Simulation summary

DFT (r2SCAN) run on α-quartz SiO2 (space group P3221), aluminum–sulfur defect pair (Al_{Si}–S_{O}), C1-symmetric defect with net charge +1 (remark: the structure may be metastable in r2SCAN) finished: mean Al–O distance (defect Al to 2 O neighbours) = 1.688 Å, total spin magnetic moment = 0 μ_B